{"formula": "tetragonal Ga₄Al₂Sb₃As₃", "sg": "P-4m2", "xc": "GW (G₀W₀@r²SCAN)", "calculated smallest direct gap [eV]": 1.079}
{"formula": "rhombohedral KLi₂Cu₃P₂", "sg": "R-3m", "xc": "DFT-PBEsol", "bulk modulus [GPa]": 43}
{"formula": "Ti5Te", "sg": "Cmmm", "case": "at 8 GPa", "xc": "DFT (LDA)", "calculated band gap [eV]": 0.00}
{"formula": "cubic TiTaMoAl", "sg": "F-43m", "xc": "SOGGA", "remark": "without LO-TO splitting", "highest zone-center phonon [cm-1]": 335}